First-principles data

compound & symmetry & case & theory & remark & defect–dislocation binding energy for q = 0, positive for attraction [eV] \\
\hline
SiC & #216 & O_i at the Si-terminated core of the Lomer dislocation, Burgers vector 1/2⟨110⟩, line along ⟨110⟩, glide plane (001), core structure: 5/7 ring, one defect per 12.3 Å of line & dielectric-dependent r²SCAN hybrid on r²SCAN geometries & the same calculation in r2SCAN missed its lab check in Si; the crystal between the cell's cores is strongly sheared & 4.64 \\